Calculated properties

crystal  space group  case  method  remark  ²⁹Si principal hyperfine coupling constant (smallest in magnitude) [MHz]  median-magnitude eigenvalue of A(²⁹Si) [MHz]  silicon-29 hyperfine interaction along the principal axis of strongest coupling [MHz]
4H-silicon carbide  -  silicon-site vanadium next to carbon-site fluorine, 4H polytype, charge +3, spin 1/2, on the quasi-cubic site of C and the quasi-cubic site of Si, about C1 symmetry, nucleus: Si with 4 C at 1.86 to 1.90 Å, 3.23 Å from the atom with the most spin  HSE06  the isotropic part lacks core polarization  -9.22  -9.71  -11.6
alpha-quartz silicon dioxide  -  interstitial potassium next to silicon-site boron, charge +1, spin 1/2, about C1 symmetry, nucleus: Si with 4 O at 1.59 to 1.65 Å, 1.65 Å from the atom with the most spin  HSE06  the isotropic part lacks core polarization  33.7  36.2  36.5
silicon (Si)  -  substitutional sulfur dopant next to a substitutional indium dopant, charge 0, spin 1/2, about C3v symmetry, nucleus: Si with 4 Si at 2.35 to 2.37 Å, 3.76 Å from the atom with the most spin, mean of 6 alike  HSE06  probably depends on the cell's size; the isotropic part lacks core polarization  -17.3  -18.4  -20.7
β-Si3N4  P63/m  Pd on Si's site, charge -1, spin 3/2, about Cs symmetry, nucleus: Si with 4 N at 1.68 to 1.74 Å, 3.09 Å from the atom with the most spin  HSE06  the ground state is unsure; the isotropic part lacks core polarization  1.32  2.54  2.70